With PBEsol, we obtain for NaHS (sodium sulfhydrate) in P2₁/m an elastic Debye temperature θ_D of 280.9 K.
Calculations on TiWV₂C₄ in C2/m with r2SCAN yield an elastic Debye temperature θ_D of 811.4 K.
Calculations on Li₂Al₂SiS₆ in Cc with PBEsol yield an elastic Debye temperature θ_D of 371.9 K.
With PBEsol, we obtain for Ca₂Pt₂Li in Immm an elastic Debye temperature θ_D of 247.2 K.
Calculations on Rb₂GeSb₂ in Ibam (lattice fixed to that of Rb₂SnSb₂) with PBEsol yield an elastic Debye temperature θ_D of 124.4 K.
Calculations on Ag₂AuAl in P4/mmm with r2SCAN yield an elastic Debye temperature θ_D of 220.3 K.
Calculations on CoSn in Pm-3m with PBEsol yield an elastic Debye temperature θ_D of 181.4 K.
Calculations on ZrAu₃ in Pmmn with PBEsol yield an elastic Debye temperature θ_D of 238.8 K.
With r2SCAN, we obtain for Pt₅S in C2/m an elastic Debye temperature θ_D of 234.0 K.
With r2SCAN, we obtain for AgNa₄Cl₅ in Immm (lattice fixed to that of KNa₄Cl₅) an elastic Debye temperature θ_D of 236.2 K.
With rSCAN, we obtain for WMn₂Ge in P4/mmm an elastic Debye temperature θ_D of 427.5 K.
Calculations on Mg4MnSe4Te in I-4 with r2SCAN yield an elastic Debye temperature θ_D of 235.3 K.
With r2SCAN, we obtain for NbTa2Ge2Si4 in Fmm2 an elastic Debye temperature θ_D of 537.0 K.
Calculations on ZnSiSbAs in I2₁2₁2₁ with PBEsol yield an elastic Debye temperature θ_D of 309.1 K.
With PBEsol, we obtain for Au₃Mg in I4/mmm an elastic Debye temperature θ_D of 198.6 K.
Calculations on CaYCo₂Si in Imm2 with HSE06 yield an elastic Debye temperature θ_D of 321.1 K.
Calculations on Sr₂GeO₂S₂ in C2/m (lattice fixed to that of Sr₂SnO₂S₂) with PBEsol yield an elastic Debye temperature θ_D of 290.0 K.
With PBEsol, we obtain for Hf3Si5Ge in C2 (on the lattice of Ti3Si5Ge) an elastic Debye temperature θ_D of 515.9 K.
With PBEsol, we obtain for In2STe2 in Imm2 an elastic Debye temperature θ_D of 162.0 K.
Calculations on Rh5Co in P4/mmm with PBEsol yield an elastic Debye temperature θ_D of 514.5 K.
With r2SCAN, we obtain for Ta₂TiGe in Cmcm an elastic Debye temperature θ_D of 283.3 K.
Calculations on Al2TiN3 in Cmmm with PBEsol yield an elastic Debye temperature θ_D of 1066 K.
With PBEsol, we obtain for K₂SrSb₂O₇ in I4/mmm an elastic Debye temperature θ_D of 447.9 K.
With r2SCAN, we obtain for La4ScSbSe2 in P2/m an elastic Debye temperature θ_D of 197.6 K.